Computed values

TASK predicts that nitrogen-site sulfur (S<sub>N</sub>) in C<sub>3</sub>N in Cmmm (25% S) has a total magnetic moment per cell of 0.977 μB and a largest local spin magnetic moment μ<sub>spin</sub> of 0.481 μB.
DFT (r2SCAN) gives bromine-site tellurium (Te<sub>Br</sub>) (next to 1 Fe) in FeCs<sub>3</sub>Br<sub>5</sub> in I4/mcm (1 in 20) a total magnetic moment per cell of 17 μB and a largest local spin magnetic moment μ<sub>spin</sub> of 3.708 μB.
DFT (r2SCAN) gives niobium-site tellurium (Te<sub>Nb</sub>) in ferroelectric lithium niobate (25% Te) (remark: doubtful) a total magnetic moment per cell of 0.440 μB and a largest local spin magnetic moment μ<sub>spin</sub> of 0.067 μB.
EV93 predicts that a neutral magnesium vacancy defect (Vac<sub>Mg</sub>) in ZnMgSiO<sub>4</sub> in Pmc2<sub>1</sub> (28-atom cell) has a total magnetic moment per cell of 1.916 μB and a largest local spin magnetic moment μ<sub>spin</sub> of 0.209 μB.
M05 predicts that lithium-site magnesium (Mg<sub>Li</sub>) in LiN<sub>3</sub> (lithium azide) in C2/m (1 in 12) (remark: doubtful) has a total magnetic moment per cell of 0.250 μB and a largest local spin magnetic moment μ<sub>spin</sub> of 0.017 μB.
DFT (r2SCAN) predicts that mercury-site phosphorus (P<sub>Hg</sub>) in stannite-type HgCu<sub>2</sub>GeS<sub>4</sub> (1 in 4) has a total magnetic moment per cell of 1 μB and a largest local spin magnetic moment μ<sub>spin</sub> of 0.315 μB.
mBJ gives N substituting for S in Ba2Se3S in P1 (25% N) a total magnetic moment per cell of 1 μB and a largest local spin magnetic moment μ<sub>spin</sub> of 0.555 μB.
DFT (PBEsol) gives a neutral cobalt vacancy defect (Vac<sub>Co</sub>) (site 1 of 3) in Co<sub>4</sub>MoNb in R-3m (36-atom cell) (remark: doubtful) a total magnetic moment per cell of 3.535 μB.
r2SCAN+rVV10 predicts that the neutral potassium self-interstitial (K<sub>i</sub>) in Cr<sub>5</sub>KS<sub>8</sub> in C2/m (28-atom cell) (remark: not the ground state) has a total magnetic moment per cell of 31 μB and a largest local spin magnetic moment μ<sub>spin</sub> of 2.992 μB.
DFT-LDA predicts that a neutral cadmium vacancy defect (Vac<sub>Cd</sub>) (site 2 of 3) in CdS (cadmium sulfide) in R3m (24-atom cell) (remark: doubtful: the moment doesn't fit the electron count, so bands are partly filled on this k-mesh) has a total magnetic moment per cell of 1.162 μB and a largest local spin magnetic moment μ<sub>spin</sub> of 0.154 μB.
DFT (r2SCAN) predicts that Cu substituting for Zn in ZnGeO3 in Pnma (1 in 8) has a total magnetic moment per cell of 1 μB and a largest local spin magnetic moment μ<sub>spin</sub> of 0.684 μB.
DFT-LDA predicts that a neutral Ga vacancy (2-fold site) in CrGa3 in P42/mnm (32-atom cell) (remark: doubtful: the moment doesn't fit the electron count, so bands are partly filled on this k-mesh) has a total magnetic moment per cell of 1.124 μB and a largest local spin magnetic moment μ<sub>spin</sub> of 0.620 μB.
rVV10 gives bismuth-site platinum (Pt<sub>Bi</sub>) (site 2 of 2) in GeBi<sub>4</sub>Te<sub>7</sub> in P-3m1 (1 in 12) a total magnetic moment per cell of 0.999 μB and a largest local spin magnetic moment μ<sub>spin</sub> of 0.217 μB.
N12 predicts that a neutral fluorine vacancy defect (Vac<sub>F</sub>) (site 1 of 2) in Li<sub>2</sub>PtF<sub>6</sub> (lithium hexafluoroplatinate(IV)) in P4<sub>2</sub>/mnm (36-atom cell) has a total magnetic moment per cell of 1 μB and a largest local spin magnetic moment μ<sub>spin</sub> of 0.615 μB.
CAM-B3LYP gives zinc-site platinum (Pt<sub>Zn</sub>) in zinc blende ZnTe (1 in 16) (remark: doubtful) a total magnetic moment per cell of 2 μB and a largest local spin magnetic moment μ<sub>spin</sub> of 0.745 μB.
r2SCAN+D3(BJ) gives selenium-site zinc (Zn<sub>Se</sub>) (site 2 of 2) in γ-gallium selenide in R3m (1 in 14) a total magnetic moment per cell of 2 μB and a largest local spin magnetic moment μ<sub>spin</sub> of 0.218 μB.
DFT (PBEsol) gives the neutral titanium self-interstitial (Ti<sub>i</sub>) in Ti<sub>3</sub>SiO<sub>8</sub> in Cm (36-atom cell) a total magnetic moment per cell of 2 μB and a largest local spin magnetic moment μ<sub>spin</sub> of 0.524 μB.
r2SCAN+D3(BJ) gives N substituting for O (site 1 of 2) in LiBC2O4F2 in Cmcm (1 in 16) a total magnetic moment per cell of 1 μB and a largest local spin magnetic moment μ<sub>spin</sub> of 0.448 μB.
hybrid DFT (HSE06) gives indium-site mercury (Hg<sub>In</sub>) (site 1 of 3) in Al<sub>2</sub>In<sub>5</sub>As<sub>7</sub> in I-4m2 (1 in 10) (remark: doubtful) a total magnetic moment per cell of 0.000 μB and a largest local spin magnetic moment μ<sub>spin</sub> of 0.000 μB.
DFT-LDA gives lead-site scandium (Sc<sub>Pb</sub>) (site 2 of 2) in Pb<sub>2</sub>TlLiO<sub>6</sub> in R3 (1 in 8) a total magnetic moment per cell of 0.999 μB and a largest local spin magnetic moment μ<sub>spin</sub> of 0.118 μB.
DFT (PBEsol) predicts that silicon-site copper (Cu<sub>Si</sub>) in thortveitite-type indium disilicate (1 in 6) has a total magnetic moment per cell of 3 μB and a largest local spin magnetic moment μ<sub>spin</sub> of 1.046 μB.
r2SCAN+D3(BJ) gives oxygen-site phosphorus (P<sub>O</sub>) (site 3 of 3) in AlWO<sub>4</sub> in C2/m (1 in 24) a total magnetic moment per cell of 1 μB and a largest local spin magnetic moment μ<sub>spin</sub> of 0.393 μB.
DFT (r2SCAN) predicts that Ag substituting for Si (site 2 of 5) in 15R-SiC in R3m (1 in 20) has a total magnetic moment per cell of 1 μB and a largest local spin magnetic moment μ<sub>spin</sub> of 0.196 μB.
hybrid DFT (HSE06) predicts that antimony-site tin (Sn<sub>Sb</sub>) in AgFr<sub>5</sub>Sb<sub>2</sub> in R-3m (1 in 8) has a total magnetic moment per cell of 1 μB and a largest local spin magnetic moment μ<sub>spin</sub> of 0.245 μB.
DFT (PBEsol) gives a neutral fluorine vacancy defect (Vac<sub>F</sub>) in cubic perovskite rubidium nickel fluoride (30-atom cell) (remark: doubtful) a total magnetic moment per cell of 0.003 μB and a largest local spin magnetic moment μ<sub>spin</sub> of 1.524 μB.
PBEsol+U predicts that Co substituting for Si (site 2 of 2) in α-SrSiO3 in C2/c (1 in 6) has a total magnetic moment per cell of 5 μB and a largest local spin magnetic moment μ<sub>spin</sub> of 3.130 μB.
DFT-LDA gives a neutral Zn vacancy (site 1 of 2) in Cd3Zn2SSe4 in Cm (30-atom cell) (remark: doubtful: the moment doesn't fit the electron count, so bands are partly filled on this k-mesh) a total magnetic moment per cell of 0.552 μB and a largest local spin magnetic moment μ<sub>spin</sub> of 0.070 μB.
DFT (r2SCAN) predicts that Nb substituting for Sn in chalcopyrite ZnSnP2 in I-42d (1 in 8) has a total magnetic moment per cell of 1 μB and a largest local spin magnetic moment μ<sub>spin</sub> of 0.629 μB.
WC gives a neutral As vacancy (site 2 of 2) in In2AsSb in P1 (32-atom cell) (remark: doubtful) a total magnetic moment per cell of 0.367 μB and a largest local spin magnetic moment μ<sub>spin</sub> of 0.051 μB.
r2SCAN+rVV10 predicts that selenium-site bismuth (Bi<sub>Se</sub>) (next to 3 Mo) in Mo<sub>3</sub>WS<sub>4</sub>Se<sub>4</sub> in Pmm2 (1 in 8) has a total magnetic moment per cell of 0.997 μB and a largest local spin magnetic moment μ<sub>spin</sub> of 0.164 μB.
DFT (PBEsol) predicts that palladium-site silver (Ag<sub>Pd</sub>) in PdF<sub>4</sub> (palladium tetrafluoride) in I4<sub>1</sub>md (1 in 8) has a total magnetic moment per cell of 1 μB and a largest local spin magnetic moment μ<sub>spin</sub> of 0.175 μB.
r2SCAN+SOC predicts that an Er substitutional on Sn in SnTi2 in P63/mmc (25% Er) has a total magnetic moment per cell of 2.907 μB, a largest local spin magnetic moment μ<sub>spin</sub> of 2.816 μB and a magnitude of the largest atomic orbital magnetic moment of 0.782 μB.